Computed values

Formula & Symmetry & System & Method & Remark & Result & measured \\
\hline
Ti2NbAlC2 & No. 156 & at 9 GPa & SevenNet-0 (machine-learned potential) & - & volume 12.5 A^3/atom & - \\
L12 TaCo3 & Pm-3m & - & EAM (force field) & - & Hill shear modulus 81.36 GPa; aggregate Young's modulus Y (VRH) 217.8 GPa; elastic tensor component C11 289.9 GPa; elastic tensor component C12 193.0 GPa; elastic tensor component C44 115.2 GPa & - \\
zinc-blende ZnS & - & (001)-plane biaxial strain: +2.4% & PBE & - & calculated energy gap 1.82 eV & unstrained ZnS (sphalerite, F-43m): band gap 3.7 eV (0 K) \\
NaBi2 & No. 227 & - & PBEsol & - & volume 33.5 A^3/atom & - \\
ZnSn2O3 & - & two-dimensional crystal & r2SCAN+rVV10 & - & conduction band minimum below the vacuum level 2.91 eV & - \\
PdCuSn8 & C222 & - & revPBE & - & volume 25.8 A^3/atom & - \\
ordered Si2.5Ge0.5C2 & No. 160 & - & PBEsol & doubtful & density of electronic states g(E) within roughly 0.2 eV on either side of the Fermi level 0.128 states/eV per atom & - \\
InTaO4 & No. 65 & +2% equibiaxial strain in (100), other strain components zero & PBE & - & wavenumber of the lowest-lying optical phonon at the Brillouin zone centre (negative if imaginary) -109.8 cm-1; ε_∞ (isotropic average) 5.095; direction-averaged n(0) 2.257 & - \\
NaHTeO4 & No. 14 & - & MACE-MPA-0 (machine-learned potential) & - & volume 15.1 A^3/atom & - \\
cubic PbTiO3 & Pm-3m & - & HSEsol & - & calculated energy gap 2.73 eV & - \\
Co2Ni2SiGe & Pm & +1.5% uniaxial strain along [001] & PBE & - & volume 11.4 A^3/atom & - \\
Sc4CdAs4S & No. 160 & - & PET-OMat-S+D3(BJ) (machine-learned potential) & - & elastic tensor component C44 2.64 GPa; VRH Poisson's ratio 0.467; polycrystalline longitudinal sound velocity 4.098 km s⁻¹; shear sound speed (polycrystalline) 1.021 km s⁻¹; Debye temperature from elastic constants 115.4 K & - \\
Cs2RuCl6 & No. 225 & - & PBEsol & - & lattice parameter a 10.09 angstrom; crystal density 3.749 g cm⁻³; mean nearest-neighbor separation 2.601 angstrom; min. Cs–1NN distance 3.573 angstrom; maximum first-shell bond length around cesium 3.573 angstrom & - \\
Rb3Mg2FeF9 & No. 194 & - & PBE+U & - & volume 15.1 A^3/atom & - \\
ordered Ge0.7Si0.3 & No. 160 & [0001] axis strained uniaxially by +4.5% & Tersoff (force field) & - & volume 22.5 A^3/atom & - \\
PdPtNi6 & No. 123 & [001]–[110] shear strain: +2.25% & PBEsol & - & mean nearest-neighbor separation 2.521 angstrom; min. Ni–1NN distance 2.521 angstrom; maximum first-shell bond length around nickel 2.564 angstrom & - \\